Simulation summary

Crystal	System	Functional	Remark	Result
(-111) facet of monoclinic HfO2 bearing 2.3 terminal and 2.3 bridging hydroxyl (OH) groups per square nanometer	reaction O-H* + HfCp(NMe2)3 → O-Hf(NMe2)3* + CpH (HfCp(NMe2)3 = (cyclopentadienyl)tris(dimethylamido)hafnium), 1.31 nm² cell, gas at 10 Pa	transition-state theory on r²SCAN+rVV10	this method missed its lab check on sticking probabilities; a lower path may exist; with estimated vibrations	log10 of the prefactor of the reaction from the adsorbed state in s⁻¹ at 250 °C 13.9; log10 of the first-order rate constant for reaction of the adsorbed species, in s⁻¹, at 250 °C 6.2
bare molybdenum(110)	reaction Mo(CO)6 → Mo(CO)6* (between the inhibitors) at a full inhibitor layer of pyridine (bound by pyridine → C5H4N* + ½ H2; 4.6 per nm²), less one molecule per cell,, 1.54 nm² cell, gas at 10 Pa	transition-state theory on r²SCAN+rVV10	not checked against measurements; from a constrained structure, not a true saddle; other bonds change too; the top may be a constrained point on the way into the layer; with estimated vibrations	base-10 logarithm of the per-site net rate in s⁻¹ at 250 °C, assuming no competing reactions 2.9; base-10 logarithm of the per-site net rate in s⁻¹ at 350 °C, assuming no competing reactions 1.7
(110)-oriented silicon terminated with one hydrogen per topmost surface atom	reaction Si-H* + Si3H8 → Si-SiH3* + SiH3(SiH3), 1.25 nm² cell, gas at 10 Pa	transition-state theory on optB88-vdW//r²SCAN+rVV10	r2SCAN+rVV10 missed its lab check on sticking probabilities	base-10 logarithm of the per-site net rate in s⁻¹ at 150 °C, assuming no competing reactions -24.5; base-10 logarithm of the per-site net rate in s⁻¹ at 250 °C, assuming no competing reactions -19.9; base-10 logarithm of the per-site net rate in s⁻¹ at 350 °C, assuming no competing reactions -16.8; base-10 logarithm of the per-site net rate in s⁻¹ at 450 °C, assuming no competing reactions -14.5
hydroxylated hexagonal La2O3(0001), with 10.0 OH per nm²	reaction Ru(tmm)(CO)3 → RuC7H6O3* (in which the surface's O-H bond parts; Ru(tmm)(CO)3 = tricarbonyl(trimethylenemethane)ruthenium), 1.20 nm² cell, gas at 10 Pa	transition-state theory on HSE06-D3(BJ)//r²SCAN+rVV10	r2SCAN+rVV10 missed its lab check on sticking probabilities; includes a rearrangement of the surface; the slab has a lower form; the surface has many forms, and lower ones may exist	Ea(from adsorbed state, 250 °C) in the Arrhenius rate law 0.68 eV; log10 of the first-order rate constant for reaction of the adsorbed species, in s⁻¹, at 250 °C 5.3; log10(r_fwd / s⁻¹) per site at 250 °C, reverse reaction neglected 0.2
bare copper(111)	reaction Ru(C6H6)(chd) → C12H13Ru* + H* (by C-H scission; Ru(C6H6)(chd) = (benzene)(1,3-cyclohexadiene)ruthenium) at a full inhibitor layer of aniline (bound by aniline → C6H6N* + ½ H2; 5.4 per nm²), less one molecule per cell,, 1.48 nm² cell, gas at 10 Pa	transition-state theory on optB88-vdW//r²SCAN+rVV10	not checked against measurements; a higher saddle may lie on the way; an unconfirmed saddle; with estimated vibrations	Ea(from adsorbed state, 250 °C) in the Arrhenius rate law 3.40 eV; log10 of the first-order rate constant for reaction of the adsorbed species, in s⁻¹, at 250 °C -19.2; log10 of the reaction probability at 250 °C -30.2
OH/H-terminated Si0.5Ge0.5(100) (Si-OH and Ge-H on every dimer, alternating from side to side along the row)	reaction Ge-H* + MoCl5 → Ge-MoCl4* + HCl, 1.22 nm² cell	optB88-vdW//r²SCAN+rVV10	not checked against measurements; one random arrangement of the alloy	ΔEr for non-interacting reactants going to non-interacting products -1.16 eV
disordered RuO2 layer on Ru(0001), with 3.8 OH per nm² (a model of ruthenium's native oxide), carrying the product of MoCl5 → MoCl4* + Cl*	reaction MoCl4* + H2 → MoHCl3* + HCl, 1.57 nm² cell	r²SCAN+rVV10	not checked against measurements; a lower path may exist; a structure isn't fully relaxed; its electronic state is in doubt; one patch of a glass that a learned potential made; the precursor's own reaction is doubtful	Ea from the adsorbed state 1.10 eV; ΔETS (vs. separated reactants) 1.04 eV
bare NiAl(110)	tetrakis(dimethylamido)hafnium adsorbed on a full inhibitor layer of butanethiol (bound by BuSH → C4H9S* + ½ H2; 6.5 per nm²), less one molecule per cell,, 0.92 nm² cell	transition-state theory on rev-vdW-DF2//r²SCAN+rVV10	not checked against measurements; the reference layer relaxed to a lower form; with estimated vibrations	common logarithm of k_des in s⁻¹ for the molecularly adsorbed species leaving intact at 150 °C 11.6
wz-CoO(0001) with 5.7 bridging OH nm⁻², as a model of the native oxide on cobalt	reaction C4H9O3P* + H* + H2O → BuPO3H2 + OH* at a full inhibitor layer of butylphosphonic acid (bound by BuPO3H2 → PC4H10O3* + H*; 2.8 per nm²), 1.40 nm² cell, gas at 10 Pa	transition-state theory on rev-vdW-DF2//r²SCAN+rVV10	r2SCAN+rVV10 missed its lab check on layers' densities and losses; a higher saddle may lie on the way; an unconfirmed saddle; this method nearly closes the oxide's gap; with estimated vibrations	log10 of the reaction probability at 250 °C -10.3
bare tungsten(110)	inhibitor layer of benzenethiol (bound by PhSH → C6H5S* + ½ H2), 1.48 nm² cell, 0.7 molecules per nm²	r²SCAN+rVV10	-	covered area fraction (van der Waals spheres) 0.28; diameter of the largest pinhole in the layer 7.6 Å; mean thickness of the molecular layer, from the surface to each molecule's top atom 2.8 Å
dried amorphous SiO2, with strained, exposed Si and 1.4 free OH per nm²	bis(ethylcyclopentadienyl)ruthenium adsorbed on a full inhibitor layer of aniline (bound by aniline → C6H6N* + H*; 1.4 per nm²), 1.45 nm² cell, gas at 10 Pa	transition-state theory on HSE06-D3(BJ)//r²SCAN+rVV10	not checked against measurements; one patch of a glass that a learned potential made; the slab has a lower form; with estimated vibrations	log10(equilibrium coverage) of the molecularly adsorbed species at 250 °C, as a fraction of sites and with reactions neglected -5.0
bare Ru(0001)	reaction AlEt3 → AlEt2* + Et* (AlEt3 = triethylaluminium) at a full inhibitor layer of butanethiol (bound by BuSH → C4H9S* + ½ H2; 5.7 per nm²), 1.57 nm² cell	rev-vdW-DF2//r²SCAN+rVV10	not checked against measurements; from a constrained structure, not a true saddle; the inhibitors move aside, over an unknown barrier	ΔETS (vs. separated reactants) 3.38 eV; Ea from the adsorbed state 3.86 eV